| compound | case | functional | remark | result |
|---|---|---|---|---|
| Si(100)-(2×1):H with one H per dimer atom | reaction Si-H* + Hf(MeCp)2Me(OMe) → Si-OMe* + HfH(MeCp)2Me (Hf(MeCp)2Me(OMe) = methoxo(methyl)bis(methylcyclopentadienyl)hafnium), 1.18 nm² cell | HSE06-D3(BJ)//r²SCAN+rVV10 | not checked against measurements | overall reaction energy, separated reactants to separated products 0.60 eV |
| amorphous SiO2 surface with an OH density of 4.1 nm⁻² | reaction O-H* + HfCp(NMe2)3 → O-Hf(C5H5)(NMe2)2* + HNMe2 (HfCp(NMe2)3 = (cyclopentadienyl)tris(dimethylamido)hafnium) at a full inhibitor layer of methanesulfonic acid (bound by MeSO3H + OH* → CH3SO3* + H2O; 3.4 per nm²), less one molecule per cell,, 1.45 nm² cell | HSE06-D3(BJ)//r²SCAN+rVV10 | not checked against measurements; a spectator ligand has slipped on or left its metal; one patch of a glass that a learned potential made; the slab has a lower form | reaction energy before product desorption, relative to the separated reactants -0.33 eV |
| θ-TaN(0001), with a full layer of NH in the places of the next N | reaction N-H* + HfCl4 → N-HfCl3* + HCl, 0.89 nm² cell | optB88-vdW//r²SCAN+rVV10 | not checked against measurements; its electronic state is in doubt | reaction energy before product desorption, relative to the separated reactants -1.35 eV; overall reaction energy, separated reactants to separated products -0.89 eV; byproduct desorption energy, E_des 0.46 eV |
| bare W(110) | reaction C5H13O2Si* + H2 → C5H14O2Si + H* at a full inhibitor layer of trimethoxy(propyl)silane (bound by Si(nPr)(OMe)3 → SiC5H13O2* + CH2O* + ½ H2; 2.0 per nm²), 1.48 nm² cell | optB88-vdW//r²SCAN+rVV10 | r2SCAN+rVV10 missed its lab check on layers' densities and losses; the reference surface relaxed to a lower form | reaction energy before product desorption, relative to the separated reactants -0.02 eV; overall reaction energy, separated reactants to separated products 1.37 eV; byproduct desorption energy, E_des 1.39 eV |
| the reaction CO2* → CO* + O* on Ru(0001) precovered with 9.8 O per nm² | 1.02 nm² cell | RPBE//rev-vdW-DF2 | not checked against measurements | ΔEr (each adsorbed species calculated separately) 0.15 eV |
| the reaction SiH3CH3* → SiH2CH3* + H* on Ru/Si-terminated CsCl-type RuSi(110) | - | rev-vdW-DF2 | not checked against measurements | ΔEr (each adsorbed species calculated separately) 0.02 eV |
| the reaction SiCl3I* → SiCl3* + I* on Si-terminated C54-TiSi2(111) precovered with 8.8 Si per nm² | 1.36 nm² cell | optB88-vdW//rev-vdW-DF2 | not checked against measurements | ΔEr (each adsorbed species calculated separately) -0.77 eV |
| reaction Ir(acac)(CO)2* + O* → Ir(acac)(CO)* + CO2* on Ir(211) | acac: acetylacetonate | optB88-vdW//rev-vdW-DF2 | this method puts whole depositions too far uphill | ΔEr (each adsorbed species calculated separately) 0.72 eV |
| reaction cyclo[CCCHCHCH]* → CCHCHCHC* on Mo(110) precovered with 10.7 O per nm² | 1.12 nm² cell | optB88-vdW//rev-vdW-DF2 | not checked against measurements; the layer rearranges into a higher form than its reference, and a lower one may exist; the layer has a lower arrangement that the search missed | ΔEr (each adsorbed species calculated separately) -0.24 eV |
| the reaction Cu(cod)* → Cu(cyclo[CH2CH2CHCHCH2CHCHCH])* + H* on Cu(111) | cod: 1,5-cyclooctadiene | RPBE//rev-vdW-DF2 | this method puts whole depositions too far uphill | ΔEr (each adsorbed species calculated separately) 1.00 eV |
| reaction Al(CH3CH(CH2)CH3)2(CH3)* → Al(CH3CH(CH2)CH3)(CH3)* + CH3CH(CH2)CH3* on Al-terminated Al3Ta(110) | - | RPBE//rev-vdW-DF2 | this method puts whole depositions too far uphill; a bond is so stretched that an adsorbate may be little more than its pieces | ΔEr (each adsorbed species calculated separately) -0.13 eV |
| amorphous Si3N4 surface with 4.3 NH2 nm⁻² and 4.3 NH nm⁻² | reaction [C2H2N3]* + Ru(tmm)(CO)3 → [C2H2N3]Ru(tmm)(CO)2* + CO (Ru(tmm)(CO)3 = tricarbonyl(trimethylenemethane)ruthenium) at a full inhibitor layer of 1,2,4-triazole (bound by triazole + NH2* → C2H2N3* + NH3; 3.4 per nm²), less one molecule per cell,, 1.16 nm² cell | ωB97M-V//r²SCAN+rVV10 | not checked against measurements; its edge-sharing tetrahedra may be unusually reactive; one patch of a glass that a learned potential made; the separated products may be too high; the slab has a lower form | overall reaction energy, separated reactants to separated products 0.12 eV |
| reaction NH* + O* → OH* + N* on Si-terminated CoSi2(111) precovered with 5.4 SiCl per nm² | 1.12 nm² cell | rev-vdW-DF2 | not checked against measurements; the products may have a lower form, or attract | ΔEr (each adsorbed species calculated separately) 0.61 eV |
| SiH4* -> SiH3* + H* on δ-Ni2Si(100) with Ni termination, in the b < a < c setting | - | RPBE//rev-vdW-DF2 | not checked against measurements | ΔEr (each adsorbed species calculated separately) -0.38 eV |
| Al(CH3CH(CH2)CH3)3F* + RuF4* → Al(CH3CH(CH2)CH3)2F* + Ru(CH3CH(CH2)CH3)F4* on the Al-terminated RuAl(100) surface | - | r²SCAN+rVV10//rev-vdW-DF2 | this method puts whole depositions too far uphill | ΔEr (each adsorbed species calculated separately) -0.08 eV |
| Al(Me-amd)I* → AlI* + Me-amd* on the Al/Co-terminated CoAl(110) surface | Me-amd: N,N'-dimethylacetamidinate | rev-vdW-DF2 | this method puts whole depositions too far uphill; a bond is so stretched that an adsorbate may be little more than its pieces | ΔEr (each adsorbed species calculated separately) 0.69 eV |
| amorphous TiO2 surface with an OH density of 4.1 nm⁻² | reaction O-H* + Mo(NMe2)4 → O-Mo(NMe2)3* + HNMe2 (Mo(NMe2)4 = tetrakis(dimethylamido)molybdenum), 1.46 nm² cell | r²SCAN+rVV10 | not checked against measurements; one patch of a glass that a learned potential made | reaction energy before product desorption, relative to the separated reactants -2.73 eV; overall reaction energy, separated reactants to separated products -1.76 eV; byproduct desorption energy, E_des 0.97 eV |
| SiBrI2* → SiBrI* + I* on the Si-terminated (10-11) surface of hexagonal MoSi2 | - | RPBE//rev-vdW-DF2 | not checked against measurements; the surface itself rearranges | ΔEr (each adsorbed species calculated separately) -0.81 eV |
| La2O3 in the amorphous state | reaction La-O + HF → La-F + H-O of one molecule with one La-O bond, at one 2.46 Å bond picked as typical, with the attacked La bonded to 7 O, and the leaving O to 4 La at angles of 104°, 106° and 135° to the bond | PBE0-D3(BJ) on r²SCAN+rVV10 geometries | the same calculation in r2SCAN+rVV10 missed its lab check on reaction energies; a learned potential made the glass; other bonds change too; the search is unsure in glasses with a metal; the molecule falls apart with no barrier | reaction energy relative to the gas-phase molecule and the pristine glass (negative = exothermic) -1.54 eV |
| hydroxylated ZrO2(-111) in the monoclinic phase, with 4.5 bridging OH/nm² | reaction O-H* + Hf(NMe2)4 → O-Hf(NMe2)3* + HNMe2 (Hf(NMe2)4 = tetrakis(dimethylamido)hafnium) at a full inhibitor layer of butanal (bound by butanal + H* → C4H9O*; 3.0 per nm²), less one molecule per cell,, 1.33 nm² cell | rev-vdW-DF2//r²SCAN+rVV10 | not checked against measurements | reaction energy before product desorption, relative to the separated reactants -1.44 eV |
| cyclo[CCHCHCHCHCH]* + * → cyclo[CCCHCHCHCH]* + H* over Rh(211) | - | RPBE//rev-vdW-DF2 | not checked against measurements | ΔEr (each adsorbed species calculated separately) 0.03 eV |
| amorphous Al2O3 with 7.2 OH per nm² | reaction PH3 → PH2* + H* (with the H going to the surface's O), 1.11 nm² cell | rev-vdW-DF2//r²SCAN+rVV10 | not checked against measurements; one patch of a glass that a learned potential made; other bonds change too; the slab has a lower form | reaction energy before product desorption, relative to the separated reactants 0.12 eV |
| breakdown of Co(CO)(NO) already adsorbed on Co/Si-terminated CoSi(100) into Co(NO)* and CO* | - | r²SCAN+rVV10//rev-vdW-DF2 | this method puts whole depositions too far uphill; the slab's lower magnetic state isn't used | ΔEr (each adsorbed species calculated separately) 0.08 eV |
| NH2* dissociation to NH* + H* on the RhAl(110) surface exposing both Al and Rh | - | optB88-vdW//rev-vdW-DF2 | not checked against measurements | ΔEr (each adsorbed species calculated separately) -0.22 eV |
| amorphous HfO2 surface with an OH density of 6.7 nm⁻² | reaction Hf(NEtMe)4 → HfC12H32N4(H)* (in which the surface's O-H bond parts, with what it took from the surface in brackets; Hf(NEtMe)4 = tetrakis(ethylmethylamido)hafnium) at a full inhibitor layer of (dimethylamino)trimethylsilane (bound by SiMe3(NMe2) + H* → SiC3H9* + C2H7N; 2.5 per nm²), 1.19 nm² cell | optB88-vdW//r²SCAN+rVV10 | not checked against measurements; a product has no bond to the surface, and might desorb; one patch of a glass that a learned potential made | reaction energy before product desorption, relative to the separated reactants -0.96 eV |
| Ge(001)-(2×1):H surface, apart from the reacting sites | reaction SiH2Cl* + H* → SiH2* + HCl(g) (elimination from an adsorbed fragment; the group's Cl leaves with the other site's H) at neighbouring atoms of two dimers in one row (Ge-SiH2Cl and Ge-H), 2.56 nm² cell | HSE06-D3(BJ)//r²SCAN+rVV10 | not checked against measurements | energy of reaction to the separated products, best of the sites examined 1.89 eV |
| the reaction CHC* → C2* + H* on Al/Sc-terminated Al3Sc(111) | - | optB88-vdW//rev-vdW-DF2 | not checked against measurements; the surface itself rearranges | ΔEr (each adsorbed species calculated separately) -0.26 eV |
| Si(001)-(2×1) with first-layer atoms of Ge and all other surface sites capped by H | reaction SnH2* → Sn* + H2(g) (elimination from an adsorbed fragment; the group's H leaves with one of its own H atoms) bridging neighbouring atoms of two dimers in one row (Ge and Ge), 2.36 nm² cell | HSE06-D3(BJ)//r²SCAN+rVV10 | not checked against measurements | ΔE to the non-interacting products (reaction energy) 0.55 eV; ΔE(ads. products), pre-desorption reaction energy 0.41 eV; E_des (product) 0.14 eV |